tetragonal Bi₃S₃O₂ [No. 139] was studied in HSE06+D3(BJ), where its computed band gap equals 0.84 eV.